1. [Ag(CH2N5)(H2O)] dissolved in water, linear, singlet, ligand bound by 1 ring N; ligand, in any protonation state: 5-aminotetrazolate: B3LYP-D4/C-PCM with no outer waters bond length from Ag to the ligand's ring N 2.086 Å, bond length from Ag to water 2.174 Å